L12 Cu₃Fe / SevenNet-0 (machine-learned potential) (remark: not the ground state) / E_f: 0.17 eV per atom
ordered In₀.₅Al₀.₅P₀.₇₅As₀.₂₅ (#156) / PBEsol / E_f: -0.34 eV per atom
AlIrZrMg (#216) / PBEsol / E_f: -0.65 eV per atom
ordered Cd₀.₂Mg₀.₂Zn₀.₆S₀.₂Te₀.₈ (#8) / r2SCAN / E_f: -0.71 eV per atom